Simulation summary

LDA gives the scandium zinc telluride Sc6ZnTe2 in P-62m, No. 189 a magnetic moment of 0.00 μB per atom.
HSE06 predicts that Ca3SbCl3 in Pm-3m, No. 221 has a magnetic moment of 0.00 μB per atom.
r2SCAN gives the yttrium gallium nitride Y2GaN3 in C2/c, No. 15 a magnetic moment of 0.00 μB per atom.
r2SCAN predicts that the lead aluminum sulfide PbAl2S4 in I422, No. 97 has a magnetic moment of 0.00 μB per atom.